compound  system  theory  remark  log10 of the reaction probability per collision from the gas (300 °C, if the layer doesn't block it)
the reaction CH3OH* → CH3O* + H* on Rh(211) precovered with 9.4 CO per nm²  1.07 nm² cell  harmonic transition-state theory on optB88-vdW//rev-vdW-DF2  the same calculation in rev-vdW-DF2 missed its lab check on clean surfaces' barriers; the layer rearranges into a higher form than its reference, and a lower one may exist; any barrier to entering the layer is left out  -5.3
reaction MoH2(EtCp)2* → MoH(EtCp)2* + H* on Mo(110) precovered with 1.7 (EtCp) per nm²  A = 1.75 nm²  harmonic transition-state theory on rev-vdW-DF2  this method missed its lab check on clean surfaces' barriers; may be too fast, as any rise to the separated fragments isn't counted  0.0